Si, sulfur–oxygen defect pair (S(Si)–O(i)), charge +1, spin 1/2, about C1 symmetry, nucleus: S with 3 Si at 2.26 to 2.36 Å, part of the defect, 2.93 Å from the atom with the most spin; HSE06 (remark: the isotropic part lacks core polarization); ³³S A-tensor eigenvalue with the smallest absolute value 131 MHz; ³³S principal hyperfine coupling constant of intermediate magnitude 132 MHz; largest-magnitude principal value of the ³³S hyperfine tensor 136 MHz